DFT results

| crystal | case | theory | remark | result |
|---|---|---|---|---|
| 4H-SiC | H_i–H_i center, 4H polytype, charge 0, C3v symmetry, local vibrational mode: the 2nd highest of 3, mainly a rattling of the whole H2 molecule, 2-fold degenerate | PBEsol at r²SCAN's lattice | - | ω_harm 1294 cm-1 |
| OH-terminated α-cristobalite SiO2(101) with 4.9 single Si-OH groups per nm² | band of the rock of CH3 bonded to Si (the higher in wavenumber of 2 such; 2 modes per cell) at the reacting site after the step O-H* + SiMe2(NMe2)2 → O-SiMe2(NMe2)* + HNMe2, simulation cell of 1.6 nm² | rev-vdW-DF2 | such values missed their lab check in r2SCAN+rVV10; the product may have lower forms | intensity-weighted band centre (harmonic) 827 cm-1 |